Calculated properties

| compound | symmetry | method | result | expt. |
|---|---|---|---|---|
| SrZn2Cl6 (strontium zinc chloride) | C2/c | r2SCAN+rVV10 | VB1–VB2 splitting 0.01 eV | - |
| Ba3Al2N4 | C2/c | DFT-r2SCAN | G 39.5 GPa; Young's modulus 101 GPa; Poisson's ratio ν 0.29; density 5.51 g cm⁻³; bulk modulus −V(∂P/∂V) 78.1 GPa; universal anisotropy 0.81 | Ba3Al2N4 (orthorhombic, Pnna): density 5.457 g/cm³ (single crystal, calculated from lattice parameters) |
| Pd6CuAg intermetallic | P4/mmm | DFT-r2SCAN | width of the photon-energy range with hyperbolic dispersion 0.00 eV; mean imaginary part of the interband dielectric function from 800 to 2500 nm 34 | - |
| Br6 K2 S1 | Fm-3m | r2SCAN+rVV10 | mean atomic volume 29.4 A^3/atom | - |
| Pd2Ag3Au4 | C2/m | DFT-r2SCAN | electronic DOS at the Fermi energy 0.28 per eV per atom | - |
| Au1 Ge1 N2 Ti4 | P-6m2 | DFT-r2SCAN | density of states at the Fermi level with spin-orbit coupling 0.43 per eV per atom | - |
| C6H6NO6PZn | P21/m | r2SCAN+rVV10 | number of electrons in occupied 2p states per C atom 2.5; occupied C 2p band centre relative to the VBM -5.02 eV; number of electrons in occupied 3p states per P atom 1.3; occupied P 3p band centre relative to the VBM -5.30 eV; number of electrons in occupied 2p states per O atom 4.9; occupied O 2p band centre relative to the VBM -3.55 eV | - |
| Mg8Rh2Ag intermetallic | C2/m | DFT-r2SCAN | number of electrons in occupied 4d states per Rh atom 9.0; normalized first moment of the occupied Rh 4d projected density of states about E_F -2.11 eV; number of electrons in occupied 4d states per Ag atom 9.9; normalized first moment of the occupied Ag 4d projected density of states about E_F -5.25 eV | - |
| Ti2ZnN | P63/mmc | DFT-r2SCAN | PDOS(E_F) of titanium 3d orbitals per eV per atom of Ti 0.78; PDOS(E_F) of zinc 3d orbitals per eV per atom of Zn 0.019; PDOS(E_F) of nitrogen 2p orbitals per eV per atom of N 0.045 | - |
| Tl2UPuBr8 (thallium uranium plutonium bromide) | P2/m | r2SCAN+U | valence-band effective DOS at 300 K 5.1e+20 cm^-3; VB1–VB2 splitting in the spin channel of the VBM 0.07 eV; energy distance to the opposite-spin VBM 1.58 eV | - |
| Cd2 Cs2 Po2 S1 | C2/m | r2SCAN+rVV10 | mean Bader basin volume V_Bader of Cs 40.3 Å3; mean Bader basin volume V_Bader of Cd 23.8 Å3; mean Bader basin volume V_Bader of Po 53.0 Å3; mean Bader basin volume V_Bader of S 33.6 Å3 | - |
| ordered Mg0.25Zn0.75 | Pmmn | DFT-r2SCAN | PDOS(E_F) of zinc 3d orbitals per eV per atom of Zn 0.005 | - |
| Y2Ni2O7 | Fd-3m | r2SCAN+U | VB1–VB2 splitting 0.00 eV | - |
| Y2In3Al3 | Pmmm | DFT-r2SCAN | resistivity–mean free path product along the worst axis 15.1 ×10⁻¹⁶ Ω m² | - |
| C11H14ClNO2 | P21 | r2SCAN+rVV10 shifted to the HSE06 gap | direct absorption edge (α = 1 μm⁻¹) 5.23 eV; theoretical blueshift of the absorption onset from the bandgap 0.13 eV; direct absorption edge (α = 10 μm⁻¹) 5.23 eV; α at 589 nm (direct transitions only) 0.00 per μm; ideal solar conversion efficiency of a 0.5 micron thick PV cell without phonon-assisted absorption 0.0 % | - |
| Y3ScS6 | R-3 | DFT-HSE06 | theoretical minimum direct energy gap 3.55 eV; bandgap calculated with spin–orbit coupling (SOC) 3.47 eV | - |